BiIn3Te6 (space group P21/m)
functional: rVV10
density of states within about 0.4 eV of the Fermi level: 0.259 states/eV per atom
shear modulus (Hill average): 9.35 GPa
Young's modulus (Hill average): 25.07 GPa
Poisson's ratio (Hill average): 0.340

Ge2Se3 (space group R-3m)
functional: vdW-DF3-opt2
density of states within about 0.4 eV of the Fermi level: 0.455 states/eV per atom